Computed values

formula; space group; case; experimental value; functional; remark; result
Cs4MoS4; P-43m; on the lattice of Rb4MoS4; -; MACE-MPA-0 (machine-learned potential); without LO-TO splitting; maximum zone-center phonon frequency (no LO-TO splitting) 328 cm-1
Al2MnNi3; P4/mmm; -; -; GGA-PBEsol; -; "density of states N(E) averaged over approximately EF ± 0.2 eV 0.540 states/eV per atom; spin polarisation near the Fermi level -21.06 %; Voigt–Reuss–Hill shear modulus 61.57 GPa; VRH Young's modulus 165.0 GPa; elastic modulus C11 196.6 GPa; elastic modulus C12 162.0 GPa"
lead zirconate (PbZrO3); Amm2; uniaxially strained by +1.5% along [001]; -; DD-r²SCANH; -; calculated minimum direct band gap 4.619 eV
scheelite-type BaWO4; I41/a; -; formation enthalpy -407.7 kcal/mol, or -2.947 eV/atom (298 K); r2SCAN meta-GGA; -; ΔEf -2.88 eV per atom
stannite-type CuInMn2Se4; I-42m; uniaxially strained by +0.5% along [110]; -; r2SCAN meta-GGA; -; "hole effective mass mh* harmonically averaged over directions 0.740 m_e; highest spin moment of any atom 4.356 Bohr magnetons; energy difference ΔE with respect to the unstrained lattice 0.101 meV/atom; longitudinal stress in uniaxial tension (+) or compression (−) 0.266 GPa"
Li2WS4; I-42m; -; -; rev-vdW-DF2; -; volume 24.1 Å³ per atom
C2H8ClN5O; P-1; -4.5% uniaxial strain along [001]; -; r²SCAN+D4; -; "energy difference ΔE with respect to the unstrained lattice 1.962 meV/atom; longitudinal stress in uniaxial tension (+) or compression (−) -0.965 GPa"
C2GaHf3; P63/mmc; -; -; r2SCAN meta-GGA; -; calculated band gap 0.00 eV
AuFSrTe; P4/nmm; -; -; PBEsol+D3; without LO-TO splitting; maximum zone-center phonon frequency (no LO-TO splitting) 255 cm-1
Ni2F5; C2/c; -; -; r2SCAN meta-GGA; -; volume 10.6 Å³ per atom
Al4CuIr2Ni; Amm2; -; -; PET-OMat-S (machine-learned potential); -; volume 13.3 Å³ per atom
Al2Cu2IrMo; Fmm2; -; -; r2SCAN meta-GGA; -; calculated band gap 0.00 eV
AgCs3K2Sb2; R-3m; -3.6% (10-10) biaxial strain, out-of-plane dimension fixed; -; GGA-PBEsol; -; "energy difference ΔE with respect to the unstrained lattice 14.40 meV/atom; average in-plane stress (tensile positive) -1.717 GPa"
B3InN4; R3m; -; -; r2SCAN meta-GGA; -; volume 8.0 Å³ per atom
NaScTi2O6; R3; -; -; TASK; doubtful; effective mass of electrons 1.57 m_e
Ag6GeO8S; I41/amd; +3% [100]/[001] shear strain; -; GGA-PBEsol; -; calculated band gap 0.00 eV